At the TASK level, NbMoS4 (Amm2) shows a density of states within about 0.2 eV of the Fermi energy of 0.393 states/eV per atom.
According to optB88-vdW, Sn2Ge2Te5Se3 (P1) (remark: doubtful: it includes the strain energy of another functional's geometry) has a formation energy per atom of -0.1 eV atom⁻¹.
At the r²SCAN level, Li3UO4 (I4/mmm) (+3% axial strain in the [100] direction) shows an average volume per atom of 11 Å^3/atom.
At the B3PW91 level, HfMnCoGe (F-43m) shows a calculated VBM–CBM gap of 1.4 eV.
According to LDA, Ru3Al (Fm-3m) (in the Fe3Al lattice) has a calculated VBM–CBM gap of 0.0 eV.
At the rVV10 level, PtNO2F6 (Cmmm) (6 GPa) shows a total magnetic moment per atom of 0.1 μB/atom.
At the r²SCAN level, AgCd2GaTe4 (Pmn21) shows a calculated density of 5.745 g cm⁻³, an average distance from each atom to its closest neighbor of 2.704 Å, a lattice parameter a of 9.086 Å, a b of 7.800 Å, a length of lattice vector c of 7.446 Å and a ⟨d⟩ from the Te site to its 4 NNs of 2.780 Å.
At the r²SCAN level, RbSbTe2 (R3m) (remark: without LO-TO splitting) shows a maximum zone-center phonon frequency (no LO-TO splitting) of 153 cm⁻¹.
According to r2SCAN+rVV10+SOC, CoGe (Pnma) (ε_biax = -3% in the (010) plane) has a density of states within about 0.2 eV of the Fermi energy of 0.781 states/eV per atom, an E_strain of 11.19 meV/atom and a mean in-plane stress (negative in compression) of -3.424 GPa.
According to PBEsol, Fe6AlGe (P4/mmm) has a softest optical mode frequency at q = 0 (negative if unstable) of 157.1 cm⁻¹.
At the r²SCAN level, Ca2ScBiO6 (R-3) (remark: without LO-TO splitting) shows a maximum zone-center phonon frequency (no LO-TO splitting) of 694 cm⁻¹.
According to PET-OMAD-S (machine-learned potential), ZrNbV4 (F-43m) (+1% uniaxial deformation along [111], cell otherwise fixed) has an E_strain of 0.757 meV/atom and a σ (uniaxial, tension positive) of 1.647 GPa.